compound, symmetry, case, measured, theory, remark, workfunction [eV]
RuW₄V₅, -, "film, in (101) orientation,, film thickness ~9 Å, {510}-oriented with respect to the parent cubic axes", -, HSE06, -, 3.8
Ti₂HfSb(001) surface, Cmcm, slab thickness = 3.9 Å, -, r²SCAN+SOC, -, 4.0
TaW3Mo4, Immm, "(010) surface, 4.5 Å film", -, HISS, -, 4.7
D019 InNi₃(0001) surface, -, slab thickness = 6.2 Å, -, HSE12s, doubtful, 4.3
NiRuMo₂(100) surface, I4/mmm, slab thickness = 3.8 Å, -, rMS-RPBEl, -, 4.2
Ba₂N₂At(010) surface, C2/c, slab thickness = 6.6 Å, -, rev-vdW-DF2, -, 2.3
PtIr₂(0001) surface, P-3m1, slab thickness = 20.0 Å, -, PBEsol, -, 5.7
InCuRhNb(110) surface, F-43m, slab thickness = 8.9 Å, -, BLYP, -, 3.7
Pt₃CoSe₈, R-3m, "2D form, 1 monolayer", -, PBEsol, -, 5.5
CuLa₃(100) surface, Imm2, slab thickness = 3.6 Å, -, HISS, -, 2.9
Fe₂CaSiP(100) surface, I4mm, slab thickness = 3.9 Å, -, WC, -, 3.6
ZnMgSr, -, "film, in (001) orientation,, film thickness ~8 Å, plane indexed on the ordered lattice, Eu replacing the outermost Sr atoms", -, PBEsol, -, 2.4
Hf3Ti2In, Cmmm, "(010) surface, 13.2 Å film", -, r²SCAN+SOC, -, 4.0
Rh₅Cr(10-10) surface, P-62m, slab thickness = 16.0 Å, -, HSE12s, -, 4.2
Pd₂Te₂SeS, -, "point defect Cl_Se in a sheet, on 1 of 4 sublattice sites", -, HSE06+D3(BJ), doubtful, 6.2
YB6, Pm-3m, "(110) surface, 11.5 Å film", YB6 (Pm-3m): work function = 2.2 eV, LDA, -, 5.4